compound	space group	method	volume per atom [Å³ per atom]
Pt2AgCu3	Amm2, orthorhombic	PET-OMAD-S (machine-learned potential)	14